Computed values

PBEsol on r²SCAN geometries gives Re substituting for Ru at the (10-11) coherent twin boundary in Ru (elemental ruthenium) [P6_3/mmc, hexagonal] (remark: not checked against measurements; the reference site may not be converged) a segregation energy (on the tighter site in the fault plane, negative if bound) of 0.073 eV and a segregation energy (on the lowest site near the fault, negative if bound) of -0.067 eV. r²SCAN (VASP) predicts that sulfur occupying the carbon site at a fault with the (4,1) stacking sequence on the (0001) plane of SiC (carborundum) [P6_3mc, hexagonal] (4H polytype, Zhdanov symbol read towards the Si-terminated face, charge state q = 0) (remark: not checked against measurements; the charge may not stay on the guest; a lower structure may be missing) has a segregation energy (on the site nearest the fault plane, negative if bound, from the bulk's hexagonal site) of -0.609 eV and a segregation energy (on the lowest site near the fault, negative if bound, from the bulk's hexagonal site) of -0.615 eV.